First-principles data

clean W(110), reaction [C4H9S]* + Hf(NMe2)4 → NMe2* + [C4H9S]Hf(NMe2)3 (Hf(NMe2)4 = tetrakis(dimethylamido)hafnium) at a full inhibitor layer of butanethiol (bound by BuSH → C4H9S* + ½ H2; 6.1 per nm²), less one molecule per cell,, 1.48 nm² supercell by optB88-vdW//r2SCAN+rVV10 (remark: not checked against measurements; from a constrained structure, not a true saddle; the reference layer relaxed to a lower form) -> energy of the transition state with respect to the separated reactants 4.97 eV, activation barrier from the adsorbed state 5.84 eV
clean Rh(111), reaction [C6H6N]* + HfCl4 → Cl* + [C6H6N]HfCl3 at a full inhibitor layer of aniline (bound by aniline → C6H6N* + ½ H2; 3.0 per nm²), 0.99 nm² periodic slab, gas held at 10 Pa by transition-state theory on optB88-vdW//r2SCAN+rVV10 (remark: not checked against measurements; its electronic state is in doubt; r2SCAN+rVV10's magnetism here may be an artefact; the separated products may be too high; with estimated vibrations) -> kB T² d ln k_des/dT for the gaseous product at 250 °C 1.69 eV, 250 °C desorption rate constant of the gaseous product, as log10(k/s⁻¹) 2.6
Ru(0001), with a full layer of H in fcc hollows, reaction RuCp2 → C10H9Ru* + H* (by C-H scission; RuCp2 = bis(cyclopentadienyl)ruthenium), 1.01 nm² cell by r2SCAN+rVV10 -> C–H separation at the saddle point for the bond that breaks 1.63 Å, TS imaginary frequency (lower bound) 681 cm-1, zero-point energy of the transition state less that of the separated reactants -0.18 eV
amorphous HfO2 surface with an OH density of 6.7 nm⁻², reaction O-H* + Hf(MeCp)2Me2 → O-Hf(MeCp)2Me* + CH4 (Hf(MeCp)2Me2 = dimethylbis(methylcyclopentadienyl)hafnium) at a full inhibitor layer of acetylacetone (enol) (bound by Hacac + OH* → C5H7O2* + H2O; 3.3 per nm²), 1.19 nm² supercell by HSE06-D3(BJ)//r2SCAN+rVV10 (remark: not checked against measurements; from a constrained structure, not a true saddle; one patch of a glass that a learned potential made) -> energy of the transition state with respect to the separated reactants 3.00 eV, activation barrier from the adsorbed state 3.78 eV, ΔETS, inhibited minus uninhibited surface, each at its best site 3.63 eV
bare NiAl(110), bis(ethylcyclopentadienyl)ruthenium adsorbed, 0.92 nm² cell, gas at 10 Pa by transition-state theory on optB88-vdW//r2SCAN+rVV10 (remark: not checked against measurements; crowded by its periodic images) -> lg θeq for molecular adsorption at 250 °C, with no reactions considered -3.1
amorphous SiO2 surface with an OH density of 4.1 nm⁻², reaction [C4H12NSi]* + Mo(MeCp)(CO)2(NO) → [C4H12NSi]Mo(MeCp)(CO)(NO)* + CO (Mo(MeCp)(CO)2(NO) = dicarbonyl(methylcyclopentadienyl)(nitrosyl)molybdenum) at a full inhibitor layer of bis(dimethylamino)dimethylsilane (bound by SiMe2(NMe2)2 + H* → SiC4H12N* + C2H7N; 2.1 per nm²), less one molecule per cell,, 1.45 nm² periodic slab, gas held at 10 Pa by transition-state theory on HSE06-D3(BJ)//r2SCAN+rVV10 (remark: not checked against measurements; an unconfirmed saddle; one patch of a glass that a learned potential made; the reference layer relaxed to a lower form; the slab has a lower form; with estimated vibrations) -> log10[k(250 °C)/s⁻¹] for the adsorbed precursor state reacting -10.9
bare Cu(111), (ethylcyclopentadienyl)(pyrrolyl)ruthenium adsorbed on a full inhibitor layer of aniline (bound by aniline → C6H6N* + ½ H2; 5.4 per nm²), 1.48 nm² cell by r2SCAN+rVV10 (remark: not checked against measurements) -> energy change on adsorption of the intact molecule (negative if bound) -0.52 eV
TiN(111) ending in a complete oxygen layer at the would-be nitrogen sites, with every third O atom bonded to H, reaction O-H* + Hf(NMe2)4 → O-Hf(NMe2)3* + HNMe2 (Hf(NMe2)4 = tetrakis(dimethylamido)hafnium) at a full inhibitor layer of 3-hexyne (bound by hexyne + H* → C6H11*; 3.1 per nm²), less one molecule per cell,, 1.62 nm² supercell by optB88-vdW//r2SCAN+rVV10 (remark: not checked against measurements; from a constrained structure, not a true saddle) -> energy of the transition state with respect to the separated reactants 0.78 eV, activation barrier from the adsorbed state 1.61 eV